With DFT (LDA), we obtain for trigonal manganese(II) fluorosulfate [#147] a largest local spin magnetic moment μ_spin of 4.803 μB. Calculations on hexagonal Ga2Mg (0001) [#194] (13.6 Å thick film) with HISS (remark: doubtful: it includes the strain energy of another functional's geometry) yield a surface energy σ of 1.50 J m⁻². With rVV10, we obtain for a freestanding sheet of monoclinic PtSe4Te [#12] (1L) an ionization potential of 5.32 eV. With DFT-HSE06, we obtain for rhombohedral Al2As5BIn2 (11-20) [#160] (6.0 Å thick film) an ionization potential of 5.00 eV. Calculations on the neutral Nb vacancy (V_Nb) (4-fold site) in monoclinic MgNb2O8Ti [#5] (24-atom simulation cell, with respect to the elemental phases) with DFT-HSE06 (remark: doubtful: it includes the strain energy of another functional's geometry) yield a formation energy of 16.78 eV. With DFT-PBEsol, we obtain for orthorhombic Mn2Si2Sr [#69] a bulk modulus B0 of 80 GPa. With DFT-r2SCAN, we obtain for monoclinic Cu2GeHgSSe3 [#8] a minimum nearest-neighbour distance of 2.265 angstrom. Calculations on a neutral Se vacancy (site 3 of 3) in TaPtSSe3 [P3m1] (24-atom cell, from the pure elements) with r2SCAN+D3(BJ) yield a formation energy of 1.95 eV. With DFT-r2SCAN, we obtain for a film with its surfaces parallel to the (110) planes of AsSn3Te2 (~12 Å thick, indexed on the ordered crystal's axes, outermost Sn replaced by Hf) a conduction band minimum below the vacuum level of 3.76 eV. Calculations on orthorhombic Ge4MoV [#65] with mBEEF yield a DOS near EF (about ±0.4 eV) of 0.385 states/eV per atom. With SCAN+rVV10, we obtain for the neutral O vacancy (V_O) (site 1 of 4) in monoclinic MgO8Si2Zn3 [#5] (28-atom supercell) a calculated largest energy gap near the Fermi level of 3.271 eV and a calculated ε(lowest unoccupied) − ε(highest occupied) of 3.271 eV. Calculations on tetragonal Pt5Rh4Zn (110) [#123] (5.8 Å thick film) with TM (remark: doubtful: it includes the strain energy of another functional's geometry) yield a surface energy σ of 2.59 J m⁻². Calculations on tetragonal AuZr [#129] with DFT-PBEsol yield a DOS near EF (about ±0.4 eV) of 0.543 states/eV per atom. Calculations on Nb substituting for Ti (Nb_Ti) (site 2 of 3) in trigonal Al2C2TaTi3 [#156] (1 out of 12) with DFT-r2SCAN yield a substitution energy E_sub of 0.21 eV. With PET-OMAD-S (machine-learned potential), we obtain for a neutral H interstitial in Zr5Pb3 [P63/mcm] (32-atom cell, Pb-rich) a formation energy of -0.69 eV. Calculations on S substituting for N (next to 3 Hf and 3 Zr) in Hf2Zr2VN5 [R-3m] (1 in 20) with DFT-r2SCAN (remark: doubtful) yield a lattice volume change on a per-atom basis of 4.160 %. Calculations on the (010) surface of InGa2P2Sb [Cm] (6.2 Å film) with vdW-DF yield a conduction band minimum below the vacuum level of 4.54 eV. Calculations on monoclinic Mo4Nb3W4 (100) [#12] (14.3 Å thick film) with DFT-r2SCAN yield a surface energy σ of 3.64 J m⁻². Calculations on P substituting for Se (P_Se) (site 2 of 4) in trigonal Hf2S2Se4Sn [#156] (1 out of 16) with SCAN+rVV10 (remark: doubtful: the moment doesn't fit the electron count, so bands are partly filled on this k-mesh) yield a total spin moment ms of the cell of 0.563 μB and a largest local spin magnetic moment μ_spin of 0.084 μB. With DFT-PBEsol, we obtain for RePt3Fe4 [Fmm2] (remark: not the ground state; doubtful) a calculated VBM–CBM gap of 0.00 eV. With MGGAC, we obtain for the (110) surface of Hf5CN4 [C2/m] (12.1 Å film) a DOS near EF (about ±0.2 eV) of 0.274 states/eV per atom. With TM, we obtain for a neutral H interstitial in HfGeO4 [I41/amd] (36-atom cell) a total spin moment ms of the cell of 1 μB and a largest local spin magnetic moment μ_spin of 0.280 μB. Calculations on CrCo3 [Pm-3m] with PET-OMat-S (machine-learned potential) yield a polycrystalline P-wave velocity of 5.763 km/s, a polycrystalline transverse sound velocity of 3.795 km/s and a Debye temperature from elastic wave velocities of 561.0 K. Calculations on hexagonal Cu2Si [#189] with DFT (LDA) yield a DOS near EF (about ±0.2 eV) of 0.234 states/eV per atom.